Simulation summary

V2Cu5Ni (space group P-4m2) was studied in r2SCAN (remark: doubtful: the cell and its end members may not have kept one structure), where its energy of mixing from VNi3 and VCu3 in the I4/mmm structure equals 14.35 meV/atom.